First-principles data

At the DFT (r2SCAN) level, the (001) surface of Pd (Fm-3m) (5.9 Å film) shows an average nearest-neighbour interatomic distance of 2.742 Å, an extent of the slab's atomic coordinates along the surface normal of 3.849 Å and a shortest interatomic distance d_min of 2.742 Å.

At the DFT (PBEsol) level, the trigonal AlGa2SbAs2 (11-20) surface (P3m1) (6.2 Å film) shows an average nearest-neighbour interatomic distance of 2.479 Å, an extent of the slab's atomic coordinates along the surface normal of 4.928 Å and a shortest interatomic distance d_min of 2.427 Å.

According to DFT (PBE), the chalcopyrite AlCuS2 (110) surface (9.4 Å film) has an average nearest-neighbour interatomic distance of 2.251 Å, an extent of the slab's atomic coordinates along the surface normal of 8.332 Å and a shortest interatomic distance d_min of 2.175 Å.

At the DFT (LDA) level, the monoclinic V2MgO6 (110) surface (C2/m) (9.6 Å film) shows an average nearest-neighbour interatomic distance of 1.728 Å, an extent of the slab's atomic coordinates along the surface normal of 8.487 Å and a shortest interatomic distance d_min of 1.627 Å.

At the DFT (PBE) level, the monoclinic Pd2SiGe (001) surface (P2_1) (5.4 Å film) shows an average nearest-neighbour interatomic distance of 2.416 Å, an extent of the slab's atomic coordinates along the surface normal of 4.020 Å and a shortest interatomic distance d_min of 2.364 Å.

According to DFT (PBE), the rhombohedral Pb2SSe (11-20) surface (R-3m) (8.6 Å film) has an average nearest-neighbour interatomic distance of 2.786 Å, an extent of the slab's atomic coordinates along the surface normal of 6.495 Å and a shortest interatomic distance d_min of 2.747 Å.

At the PBE+D3(BJ) level, an isolated sheet of 4H-SnSe2 (2 layers) shows an average nearest-neighbour interatomic distance of 2.730 Å, a separation of the outermost nuclei along the surface normal of 9.212 Å and an average spacing between neighboring layers of 6.014 Å.

At the DFT (PBE) level, the rutile HfO2 (001) surface (14.6 Å film) shows an average nearest-neighbour interatomic distance of 2.024 Å, an extent of the slab's atomic coordinates along the surface normal of 12.92 Å and a shortest interatomic distance d_min of 1.938 Å.

According to DFT (PBEsol), the (010) surface of In3Sn (Cm) (8.3 Å film) has an average nearest-neighbour interatomic distance of 2.854 Å, an extent of the slab's atomic coordinates along the surface normal of 5.652 Å and a shortest interatomic distance d_min of 2.802 Å.

At the DFT (PBEsol) level, a (110)-cut slab of ThSiO4 (about 13 Å thick, with S for the outermost O) shows an average nearest-neighbour interatomic distance of 1.829 Å, a separation of the outermost nuclei along the surface normal of 13.01 Å and a nearest-neighbour distance from a substitution site to the rest of the slab of 2.080 Å.

At the DFT (PBE) level, the B19 CdMg (110) surface (6.9 Å film) shows an average nearest-neighbour interatomic distance of 3.029 Å, an extent of the slab's atomic coordinates along the surface normal of 5.617 Å and a shortest interatomic distance d_min of 3.020 Å.

At the DFT (PBE) level, the (110) surface of Nb (Im-3m) (18.7 Å film) shows an average nearest-neighbour interatomic distance of 2.824 Å, an extent of the slab's atomic coordinates along the surface normal of 16.18 Å and a shortest interatomic distance d_min of 2.788 Å.